Calculated properties

Rb2CdSnCl6 (rubidium cadmium tin chloride) [R-3], calcium-for-rubidium substitution, 1/8 substitution by HSE (remark: doubtful) → substitution energy 0.10 eV
SnS2 (tin sulfide) [I-42d], antimony-for-tin substitution, 1/10 substitution by r²SCAN → substitution energy 1.66 eV
Zr2Si (zirconium silicide) [I4/mcm], aluminum-for-zirconium substitution, 1/16 substitution by HSE → substitution energy 1.45 eV
Zr3N2S [P63/mmc], selenium-for-sulfur substitution, 1/6 substitution by HSE → substitution energy 0.90 eV
Hf2CoGe2 [Cmmm], Ir substituting for Co, 1 in 6 by GGA-PBEsol → substitution energy -0.74 eV
ordered Sn0.25Ge0.75O2 [C2/m], iron-for-germanium substitution (site 2 of 2), 1/9 substitution by r²SCAN (remark: doubtful: two programs disagree under PBEsol) → substitution energy 1.69 eV
Hg3Cd2Se3Te2 [Cm], phosphorus-for-selenium substitution (site 3 of 3), 1/9 substitution by HSE → substitution energy 1.62 eV
Ti8Al3 [C2/m], Zn substituting for Al (next to 12 Ti), 1 in 9 by HSE → substitution energy 0.73 eV
Pb3S2Se [P4/mmm], Sn substituting for Pb (next to 5 S and 1 Se), 1 in 12 by r²SCAN → substitution energy 0.47 eV
BaIrGe3 (barium iridium germanide) [I4mm], lead-for-germanium substitution (4-fold site), 1/15 substitution by PET-OMAD-S (machine-learned potential) → substitution energy 0.79 eV
ordered InP0.625As0.375 [P3m1], sulfur-for-phosphorus substitution (site 5 of 5), 1/15 substitution by GGA-PBEsol (remark: doubtful) → substitution energy -0.19 eV
Mg2TaN3 (magnesium tantalum nitride) [C2/m], zirconium-for-tantalum substitution, 1/6 substitution by r2SCAN+D3(BJ)-ATM → substitution energy 0.84 eV
anti-ThCr2Si2-type BiLa2O2, hafnium-for-bismuth substitution, 1/5 substitution by PET-OMat-S (machine-learned potential) → substitution energy 3.01 eV
ilmenite-type LiNbO3 [R-3], V substituting for Nb, 1 in 8 by N12 (remark: doubtful: it includes the strain energy of another functional's geometry) → substitution energy 1.55 eV
KCuS (potassium copper sulfide) [Pnma], cadmium-for-copper substitution, 1/8 substitution by r²SCAN → substitution energy 1.28 eV
Pt2BiTe3 (platinum bismuth telluride) [P-3m1], indium-for-bismuth substitution, 1/6 substitution by r²SCAN → substitution energy -0.43 eV